hydroxylated α-cristobalite SiO2(101) (single silanols, 4.9 OH/nm²), C atom (in C3H7ClSi; bonded to 2 H and 2 C) of the adsorbed product of the step O-Si(nPr)Cl2* + H → O-Si(nPr)Cl* + HCl (earlier: Si(nPr)Cl3 binds at O-H and loses Cl as HCl), adsorption density 0.61 nm⁻² | PBEsol ΔSCF on r2SCAN+rVV10 geometries (remark: its lab check passed, but had no case like this; the product may have lower forms) | C 1s BE (vs. E_vac of the adsorbate-free surface, one-point calibration to experiment): 290.38 eV